Simulation summary

Q: What does B2GP-PLYP-D3(BJ)//ωB97X-D3(BJ) give for the gas-phase dissociation SiMe4 → SiMe3 + CH3 (remark: not checked against measurements)?
A: The bond cleavage energy at 0 K is 3.85 eV.

Task: estimate the B2GP-PLYP-D3(BJ)//ωB97X-D3(BJ) result for the gas-phase dissociation AuMe(CNMe) → Au(CNMe) + CH3 (CNMe: methyl isocyanide) (remark: not checked against measurements).
Answer: bond cleavage energy at 0 K 3.50 eV